DFT results

According to rev-vdW-DF2, the (112̄0) facet of aluminum vanadium carbide (AlVC₂) (P3m1) (5.1 Å film) (remark: doubtful: it includes the strain energy of another functional's geometry) has a surface energy of 2.08 J/m2.
According to EAM (force field), the (101) facet of Ta-Co compound Ta₂Co (I4/mcm) (5.7 Å film) has a surface energy of 2.29 J/m2.
At the GGA-PBE level, the (110) facet of CsCl-type LaHg (8.3 Å film) shows a surface energy of 0.66 J/m2.
According to GGA-PBEsol, the (010) facet of ordered In₀.₂₅Ga₀.₇₅P (Cm) (5.9 Å film) has a surface energy of 0.85 J/m2.
According to PET-OMAD-S (machine-learned potential), the (11-20) surface of Zn3SSe2 (P3m1) (8.0 Å film) has a surface energy of 0.40 J/m2.
According to MACE-MPA-0 (machine-learned potential), the (001) facet of yttrium niobium oxide (YNbO₄) (P2/c) (5.3 Å film) has a surface energy of 0.75 J/m2.
At the vdW-DF-C09 level, the (100) facet of vanadium tungsten nitride (VWN₂) (Imm2) (5.6 Å film) (remark: doubtful: it includes the strain energy of another functional's geometry) shows a surface energy of 3.38 J/m2.
According to DFT-LDA, the (010) surface of B33 ZrNi (Cmcm) (5.0 Å film) (remark: doubtful: it includes the strain energy of another functional's geometry) has a surface energy of 1.82 J/m2.